Task: estimate the finite-field PBEsol result for those unreacted O-H bonds that were held in place (1 per cell) around the step O-H* + (O)2HfCl2* → (O)3HfCl* + HCl (earlier: HfCl4 binds at O-H and loses Cl as HCl, then the grafted group loses Cl as HCl to another O-H; one surface proton had also moved) on hydroxylated monoclinic HfO₂(001) slab carrying 7.6 bridging OH groups per square nanometer (cell area 1.1 nm²) (remark: not checked against measurements; each bond is taken as a local mode).
Answer: total IR int. of their str. modes (before step, out-of-plane E-field) 8 km/mol

Task: estimate the finite-field PBEsol result for those unreacted O-H bonds that were held in place (4 per cell) around the step O-H* + SiH2I2 → O-SiH2I* + HI on SiO₂ (amorphous, surface OH: 4.1 nm⁻²) (cell area 1.5 nm²) (remark: not checked against measurements; one small patch, and a learned potential made the glass; each bond is taken as a local mode).
Answer: total IR int. of their str. modes (before step, out-of-plane E-field) 33 km/mol